| compound | symmetry | system | method | magnetic moment of Co (in the lowest state) [μB] |
|---|---|---|---|---|
| AlSc | Pm-3m, cubic | vacancy-mediated migration of Co, on Sc's site, paired with a vacancy of Sc | PBEsol on r2SCAN geometries | 0 |